[DFT-PBEsol] CaSn₂Te₃ [Immm]: bulk modulus = 45 GPa